DFT results

- CuSbSe in P213: DFT-PBEsol polycrystalline Poisson's ratio ν (Hill average) 0.378
- Zr$_{3}$MoC$_{2}$N$_{2}$ in Cm, no. 8, (010) face, slab thickness = 8.0 Å: TM (remark: doubtful: it includes the strain energy of another functional's geometry) surface energy γ 2.93 J/m2
- MgCdZnTe3 in Imm2: DFT-HSE06 lattice parameter a 4.506 angstrom, unit-cell edge length b 4.513 angstrom, cell parameter along the c axis 19.26 angstrom, crystal density 4.959 g cm⁻³, mean distance to the closest neighbouring atom 2.744 angstrom, shortest nearest-neighbor distance 2.689 angstrom
- In$_{7}$AsSb$_{6}$ in R3m, no. 160, point defect V$_{\mathrm{Sb}}^{0}$ (site 5 of 6), 42-atom host supercell, chemical potentials taken from the elemental phases: DFT-r2SCAN formation enthalpy 2.65 eV
- Fe4Co5Al3 in Imm2: DFT-r2SCAN N(E) within ~0.4 eV of E$_{F}$ 0.514 states/eV per atom, spin polarization ratio near the Fermi energy -30.54 %, maximum phonon frequency at Γ (simulation cell) 377.8 cm-1, largest on-site spin moment 2.922 μ_B, E$_{mix}$ (ref. Fe$_{3}$Al and Co$_{3}$Al, both Fm$\bar{3}$m) -135.5 meV atom⁻¹
- Ba$_{2}$Sr$_{6}$Mg in Immm, no. 71: DFT-PBEsol computed energy band gap 0.00 eV
- KHgS in C2/m, no. 12, (001) face, slab thickness = 14.2 Å: PBE0@PBE computed energy band gap 2.38 eV
- Y5TeSe5 in P-1, neutral Y vacancy (site 2 of 3), 33-atom cell: DFT-HSE06 N(E) within ~0.4 eV of E$_{F}$ 0.263 states/eV per atom